Calculated properties

* Cd₃Zn₄SSe₆ [Cm, monoclinic], substitutional In impurity at the Cd site (In_{Cd}) (site 1 of 3), 11.1% In: r²SCAN computed largest eigenvalue gap in the neighborhood of the Fermi level 1.215 eV, computed E_LUMO − E_HOMO 0.000 eV
* NaLiReI6 [P312]: DFT-LDA (remark: not the ground state; doubtful: it includes the strain energy of another functional's geometry) formation enthalpy -0.80 eV atom⁻¹
* Y₄Cu₂ZnGa [R3̄m, rhombohedral], neutral Zn-on-Y antisite (Zn_{Y}) (next to 4 Cu, 3 Ga and 1 Zn), 32-atom cell, from the pure elements: PET-OMat-S (machine-learned potential) E_form 0.89 eV
* Ga₄As₃Bi [C2, monoclinic], substitutional Ge impurity at the As site (Ge_{As}) (site 1 of 2), 1 in 18: GGA-PBEsol (remark: doubtful) energy of substitution 0.60 eV
* HMnOCl [Cmc2₁, orthorhombic], neutral vacancy on the O sublattice (V_{O}), 32-atom cell: BEEF-vdW net spin magnetization integrated over the cell 0.001 μ_B, max. atomic spin moment ms 4.499 μ_B
* Y₃Au₂Al₃ [P6̄2m, hexagonal], substitutional Pt impurity at the Au site (Pt_{Au}), 25% Pt: PBEsol+SOC density of states within about 0.4 eV of the Fermi energy 0.662 states/eV per atom
* PtAg₅(101̄0) [P6̄2m, hexagonal], 12.8 Å film: DFT-LDA (remark: doubtful: it includes the strain energy of another functional's geometry) specific surface energy 1.50 J m⁻²
* Au₇Zn [Fm3̄m, cubic]: DFT-LDA density of states within about 0.4 eV of the Fermi energy 0.319 states/eV per atom
* tantalum pentoxide [Pmmn, orthorhombic], substitutional Ce impurity at the Ta site (Ce_{Ta}), 12.5% Ce: PBE0 (remark: doubtful) net spin magnetization integrated over the cell 0.000 μ_B, max. atomic spin moment ms 0.085 μ_B
* LaCoPdP2 [P4/nmm], (110) surface, 4.1 Å film: r²SCAN specific surface energy 1.19 J m⁻²
* MoBiF₆ [R3̄, rhombohedral], substitutional Sb impurity at the Bi site (Sb_{Bi}), 1 in 4: r2SCAN+rVV10 net spin magnetization integrated over the cell 12 μ_B, max. atomic spin moment ms 1.981 μ_B
* Cu₂HgSnSe₃Te [Cm, monoclinic], neutral Sn-on-Hg antisite (Sn_{Hg}), 32-atom cell: GGA-PBEsol density of states within about 0.4 eV of the Fermi energy 0.168 states/eV per atom
* calcium diselenite(001) [C2/c, monoclinic], 10.7 Å film: HSE computed band gap Eg 4.96 eV
* Sc₂Hf₃N₄(101̄0) [P3̄m1, trigonal], 5.5 Å film: r²SCAN work function 3.80 eV
* RuIr5Ga4 [P4/mmm], (110) surface, 8.0 Å film: r2SCAN+SOC (remark: doubtful: it includes the strain energy of another functional's geometry) specific surface energy 1.87 J m⁻²
* AlB2-type NbB2 [P6/mmm]: TPSS density of states within about 0.4 eV of the Fermi energy 0.334 states/eV per atom
* PdAuBi₆ [R3̄, rhombohedral], neutral vacancy on the Au sublattice (V_{Au}), 32-atom cell, from the pure elements: WC (remark: doubtful: it includes the strain energy of another functional's geometry) E_form 0.77 eV
* CdO [Fm-3m], C substituting for O, 1 in 16: MS-B86bl (remark: doubtful: the average over energy may be far from the value at the Fermi level itself, and can even change the other way) density of states within about 0.4 eV of the Fermi energy 0.253 states/eV per atom
* Heusler TiCu₂In [Fm3̄m, cubic], neutral Cu-on-In antisite (Cu_{In}), 32-atom cell: r²SCAN density of states within about 0.4 eV of the Fermi energy 0.438 states/eV per atom
* Sr₂AgCu₃Sb₄ [P4̄m2, tetragonal], neutral vacancy on the Cu sublattice (V_{Cu}) (5-fold site), 30-atom cell, from the pure elements: TM (remark: doubtful: it includes the strain energy of another functional's geometry) E_form 0.27 eV
* ScPtNiGa(101̄0) [P6₃mc, hexagonal], 14.4 Å film: GGA-PBEsol specific surface energy 2.08 J m⁻²
* Rb₂LiVS₄(010) [Fddd, orthorhombic], 6.5 Å film: r²SCAN specific surface energy 0.21 J m⁻²
* ScRhCoSi₂ [I4̄m2, tetragonal]: GGA-PBEsol formation enthalpy -0.94 eV atom⁻¹
* alpha′-CoFe, substitutional Pb impurity at the Fe site (Pb_{Fe}), 1 in 16: PBEsol+DMFT largest screened d-shell local moment in the paramagnetic phase 2.394 μ_B, largest instantaneous d-shell magnetic moment 2.660 μ_B
* Sr₃PtAl₃Sn₂ [P6̄2m, hexagonal]: MACE-MPA-0 (machine-learned potential) formation enthalpy -0.55 eV atom⁻¹
* indium bismuthide(100) [I4/m, tetragonal], 12.0 Å film: r²SCAN work function 3.95 eV
* cubic magnesium germanide, substitutional S impurity at the Ge site (S_{Ge}), 1 in 16: HSE computed largest eigenvalue gap in the neighborhood of the Fermi level 0.244 eV; vs expt.: undoped Mg2Ge (Fm-3m): band gap 0.55 eV (polycrystal, thermal gap, extrapolated to 0 K)
* NbVNi [Amm2], Zr substituting for V (site 1 of 3), 1 in 12: HSE energy of substitution 1.65 eV
* MgLa₂FeS₆ [R3̄, rhombohedral]: GGA-PBEsol cell parameter a 6.827 Å, unit cell dimension c 14.56 Å, volumetric mass density 4.665 g/cm3, avg. NN distance rNN 2.408 Å, mean nearest-neighbour (NN) distance of sulfur for a coordination number of 2 2.388 Å
* LaIrGe(001) [P2₁3, cubic], 6.5 Å film: r²SCAN avg. NN distance rNN 2.525 Å, distance between the top and bottom atomic planes of the slab 5.135 Å, shortest interatomic distance 2.366 Å
* Ti₃Sn(110) [Cmcm, orthorhombic], 5.0 Å film: r²SCAN density of states within about 0.2 eV of the Fermi energy 1.671 states/eV per atom
* TiNiAl₂(001) [Cmcm, orthorhombic], 6.2 Å film: r2SCAN+rVV10 specific surface energy 2.53 J m⁻²